crystal; system; theory; remark; q_Ga (IAO, ground state) [e]
amorphous HfO2 on amorphous InGaZnO4; "Ga atom (bonded to 3 O at 1.80 to 1.82 Å and 1 F at 1.88 Å; bonded to the added F; 3.3 Å into the amorphous InGaZnO4 from the interface) at an O vacancy with added F (charge +1; 2.6 Å into the amorphous InGaZnO4 from the interface) in a stack"; HSE06 hybrid DFT; "one small model of the interface; includes a wider rearrangement of the stack"; 1.16
epitaxial Al0.25Ga0.75N constrained to the in-plane lattice of its GaN(0001) substrate; "Ga atom (bonded to 4 N at 1.95 to 1.96 Å; 1.0 Å into the GaN from the interface at the Ga face (0001) of GaN) in a stack"; HSE06 hybrid DFT; "one small model of the interface; the alloy is an ordered stand-in"; 0.85
amorphous Al2O3 film on amorphous InGaZnO4; "Ga atom (bonded to 3 O at 1.76 to 1.91 Å and 1 N at 2.05 Å; bonded to the added N; 4.1 Å into the amorphous InGaZnO4 from the interface) at an O vacancy with added N (charge +3; spin moment 2 μB; 2.7 Å into the amorphous InGaZnO4 from the interface) in a stack"; HSE06 hybrid DFT; "one small model of the interface; includes a wider rearrangement of the stack; atoms move off their sites"; 1.00
Si3N4 on polar Al0.25Ga0.75N surfaces; "Ga atom (bonded to 4 N at 1.94 to 1.97 Å; 5.8 Å into the Al0.25Ga0.75N from the interface at the metal face (0001) of Al0.25Ga0.75N) in a stack"; HSE06 hybrid DFT; one small model of the interface; 0.85
amorphous Al2O3 on β-Ga2O3(-201); "Ga atom (bonded to 6 O at 1.94 to 2.08 Å; 7.0 Å into the β-Ga2O3 from the interface) in a stack"; HSE06 hybrid DFT; "one small model of the interface; the glass has partly ordered"; 1.12
Al2O3/Al0.25Ga0.75N(0001) stack; "Ga atom (bonded to 2 N at 1.84 to 1.85 Å and 1 O at 1.92 Å; 1.9 Å from the defect's centre; 1.5 Å into the Al0.25Ga0.75N from the interface at the Ga face (0001) of Al0.25Ga0.75N) at an N vacancy (charge +3; 1.5 Å into the Al0.25Ga0.75N from the interface at the Ga face (0001) of Al0.25Ga0.75N) in a stack"; HSE06 hybrid DFT; "one small model of the interface; the glass has partly ordered; includes a wider rearrangement of the stack; atoms move off their sites"; 0.98
Si3N4 on the polar faces of GaN; "Ga atom (bonded to 3 N at 1.94 to 2.09 Å and 1 Ga at 2.67 Å; 1.8 Å from the defect's centre; 0.7 Å into the GaN from the interface at the Ga face (0001) of GaN) at an N vacancy (charge -1; 1.4 Å into the GaN from the interface at the Ga face (0001) of GaN) in a stack"; HSE06 hybrid DFT; one small model of the interface; 0.53
amorphous Al2O3 film on amorphous InGa3Zn2O8; "Ga atom (bonded to 5 O at 1.94 to 2.06 Å; 0.7 Å into the amorphous Al2O3 from the interface) in a stack"; HSE06 hybrid DFT; one small model of the interface; 1.15
amorphous HfO2 film on amorphous InGa3Zn2O8; "Ga atom (bonded to 6 O at 1.89 to 2.30 Å; 2.2 Å into the amorphous InGa3Zn2O8 from the interface) in a stack"; HSE06 hybrid DFT; one small model of the interface; 1.06